Al1 N1, tin on the aluminum site (Sn$_\text{Al}$), 1 in 18 by DFT-PBEsol => net spin magnetisation per cell 0.924 μB, highest spin moment of any atom 0.173 μB
(100) ordered Ge$_{0.25}$Si$_{0.75}$ surface (Fmm2), 7.8 Å film, hydrogen-capped by DFT-PBEsol => slab thickness between the outermost non-H nuclei 5.832 Å, minimum interatomic distance excluding H atoms 2.334 Å
(010) Ag1 Al1 S1 Se1 surface (Cc), 12.5 Å film by PBE0@PBE => electron affinity (EA) 3.5 eV
ordered Mg$_{2.5}$Zn$_{0.5}$Al (Amm2) by DFT-PBE => density of states within about 0.4 eV of the Fermi energy 0.401 states/eV per atom, ω$_{max}$(Γ) of the simulation cell 295.9 1/cm
(11$\bar{2}$0) ordered Mg$_{0.5}$Zn$_{0.5}$O surface (R$\bar{3}$m), 7.5 Å film by MACE-MPA-0 (machine-learned potential) => E$_{surf}$ 1.7 J/m^2
(11$\bar{2}$0) C2 Sc1 V1 surface (R$\bar{3}$m), 4.6 Å film by DFT-PBE => density of states within about 0.2 eV of the Fermi energy 0.576 states/eV per atom
Mg3Au (P63/mmc), (0001) surface, 8.5 Å film by r²SCAN+rVV10 (remark: doubtful) => density of states within about 0.2 eV of the Fermi energy 0.378 states/eV per atom
ordered Sn$_{0.75}$Ge$_{0.25}$O$_{2}$ (Pmmm), nitrogen on the oxygen site (N$_\text{O}$) (site 3 of 4), 1 in 16 by DFT-PBEsol => net spin magnetisation per cell 1 μB, highest spin moment of any atom 0.563 μB
(11$\bar{2}$0) ordered Ga$_{0.5}$Al$_{0.5}$N surface (P3m1), 7.9 Å film by HSE06@PBE => calculated lowest direct bandgap 3.265 eV
ordered Rb$_{2}$S$_{0.5}$Te$_{0.5}$ (R$\bar{3}$m), neutral vacancy on the rubidium sublattice (V$_\text{Rb}$) (4-fold site), 24-atom cell by DFT-PBE => net spin magnetisation per cell 0.999 μB, highest spin moment of any atom 0.115 μB
S4 Sn1 Ti1 (P2/m), two-dimensional crystal, 4 layers by PBE+D3(BJ) => average nearest-neighbour interatomic distance 2.466 Å, height difference Δz between the highest and lowest atoms 19.70 Å, mean interlayer d-spacing 5.597 Å
Pt1 S2 Se2 Sn1 (P2/m), two-dimensional crystal, 1 layer by vdW-DF => calculated lowest direct bandgap 1.560 eV